Al<sub>5</sub>GaInAs<sub>7</sub> (R3m) by DFT-PBEsol (remark: doubtful) → average high-frequency dielectric constant 10.72, directionally averaged long-wavelength refractive index 3.274
Cs₂TaOI₅ (I4mm, no. 107) by DFT-PBEsol (remark: doubtful) → average high-frequency dielectric constant 4.408, directionally averaged long-wavelength refractive index 2.099
Cs2SeI6 (Fm-3m) by N12 (remark: doubtful) → average high-frequency dielectric constant 5.517, directionally averaged long-wavelength refractive index 2.349
ordered Mg<sub>0.25</sub>Cd<sub>0.25</sub>Zn<sub>0.5</sub>O (Pm), -1% (010) biaxial strain by DFT-PBEsol (remark: doubtful: the k-mesh, or the interpolation on it, may be too coarse) → average high-frequency dielectric constant 5.081
cadmium metagermanate (R-3c) by DFT-PBEsol (remark: doubtful) → average high-frequency dielectric constant 5.209, directionally averaged long-wavelength refractive index 2.282
titanium orthosilicate (Pmmm), -2% (001) biaxial strain by DFT-PBEsol (remark: doubtful) → average high-frequency dielectric constant 5.760, directionally averaged long-wavelength refractive index 2.400
Ag<sub>2</sub>LiCl<sub>3</sub> (Cmmm) by DFT-PBEsol (remark: doubtful: it relaxed to a cell whose proportions differ from the given one's by over 8%) → average high-frequency dielectric constant 4.634, onset of the high-absorption region (α ≥ 10/μm) 3.481 eV, reflectivity at 589 nm 15.80 %, real part of the complex refractive index at 589 nm 2.320, extinction coefficient at 589 nm 0.000, real part of the complex refractive index at 193 nm 1.980
HgLiFrTe<sub>2</sub> (I-4m2) by DFT-PBEsol (remark: doubtful) → average high-frequency dielectric constant 8.381, directionally averaged long-wavelength refractive index 2.895
hafnium germanate (P-4m2) by DFT-PBEsol (remark: doubtful) → average high-frequency dielectric constant 5.798, directionally averaged long-wavelength refractive index 2.408
In<sub>2</sub>NaBr<sub>3</sub> (Immm) by DFT-PBEsol → average high-frequency dielectric constant 5.488, directionally averaged long-wavelength refractive index 2.343
RbTe (Pbam), +2.4% uniaxial strain along [100] by DFT-PBEsol (remark: doubtful) → average high-frequency dielectric constant 6.575, directionally averaged long-wavelength refractive index 2.564
NaBeAs (P63/mmc), +1% biaxial strain in the (10-10) plane by DFT-PBEsol (remark: doubtful) → average high-frequency dielectric constant 8.337, directionally averaged long-wavelength refractive index 2.887
alpha-lithium nitride by AM05 (remark: doubtful) → average high-frequency dielectric constant 5.940, directionally averaged long-wavelength refractive index 2.437; vs lab value: refractive index = 2.12 (at 589 nm)
rock-salt barium sulfide by DFT-PBEsol → average high-frequency dielectric constant 5.004, directionally averaged long-wavelength refractive index 2.237, linear birefringence (e-ray index minus o-ray index) 0.000; vs lab value: electronic permittivity = 4.5 (rock-salt), refractive index = 2.16 (at 590 nm)
AuBa<sub>2</sub>P (R3m) by N12 (remark: doubtful) → average high-frequency dielectric constant 9.233, directionally averaged long-wavelength refractive index 3.039
AlK<sub>3</sub>P<sub>2</sub> (C2/c) by DFT-PBEsol (remark: doubtful) → average high-frequency dielectric constant 4.415, directionally averaged long-wavelength refractive index 2.101
HgNa<sub>4</sub>P<sub>2</sub> (R-3m), +0.75% uniaxial strain parallel to [0001] by DFT-PBEsol (remark: doubtful) → average high-frequency dielectric constant 6.077, directionally averaged long-wavelength refractive index 2.465
Cs2KInCl4 (Cm) by EV93 → average high-frequency dielectric constant 2.693, directionally averaged long-wavelength refractive index 1.641
MgK<sub>2</sub>Rb<sub>2</sub>P<sub>2</sub> (R-3m) by DFT-PBEsol (remark: doubtful) → average high-frequency dielectric constant 5.510, directionally averaged long-wavelength refractive index 2.347
ordered CdBeS<sub>0.5</sub>Se<sub>1.5</sub> (P3m1) by DFT-PBEsol (remark: doubtful) → average high-frequency dielectric constant 6.709, directionally averaged long-wavelength refractive index 2.590
ordered InSe<sub>0.5</sub>S<sub>0.5</sub> (P2/m) by HLE16 → average high-frequency dielectric constant 9.074, directionally averaged long-wavelength refractive index 3.012
NaIn4I5 (R-3m) by DFT-PBEsol (remark: doubtful) → average high-frequency dielectric constant 7.141, directionally averaged long-wavelength refractive index 2.672
Rb2NaNF6 (Fm-3m) by AK13 → average high-frequency dielectric constant 2.419, directionally averaged long-wavelength refractive index 1.555, linear birefringence (e-ray index minus o-ray index) 0.000
AlGa<sub>2</sub>AsN<sub>2</sub> (C222<sub>1</sub>) by DFT-PBEsol (remark: doubtful) → average high-frequency dielectric constant 9.092, directionally averaged long-wavelength refractive index 3.015
Sr<sub>2</sub>CdO<sub>3</sub> (C2/c) by DFT-PBEsol → average high-frequency dielectric constant 4.660, directionally averaged long-wavelength refractive index 2.159
Ag<sub>2</sub>SrTe<sub>2</sub> (I4/mmm) by DFT-PBEsol (remark: doubtful) → average high-frequency dielectric constant 11.93, directionally averaged long-wavelength refractive index 3.454
HgMg<sub>2</sub>S<sub>2</sub>Te (Cm) by DFT-PBEsol (remark: doubtful) → average high-frequency dielectric constant 6.283, directionally averaged long-wavelength refractive index 2.507
ordered NaNbSe<sub>1.5</sub>Te<sub>0.5</sub> (P3m1) by DFT-PBEsol (remark: doubtful) → average high-frequency dielectric constant 12.90, directionally averaged long-wavelength refractive index 3.591
RbO4Cl (P42/nmc), on the lattice of CsO4Cl by DFT-PBEsol → average high-frequency dielectric constant 2.046, directionally averaged long-wavelength refractive index 1.430, linear birefringence (e-ray index minus o-ray index) -0.002; vs lab value: unstrained RbO4Cl (rhombic): refractive index = 1.4701 (single value listed)
SnK<sub>2</sub>As<sub>2</sub> (Ibam) by DFT-PBEsol (remark: doubtful) → average high-frequency dielectric constant 7.129, directionally averaged long-wavelength refractive index 2.670
K₂HgTiSe₄ (I-42m, no. 121) by HLE16 → average high-frequency dielectric constant 5.057, directionally averaged long-wavelength refractive index 2.249
MgAg<sub>2</sub>GeS<sub>4</sub> (I-42m) by DFT-PBEsol (remark: doubtful) → average high-frequency dielectric constant 8.492, directionally averaged long-wavelength refractive index 2.914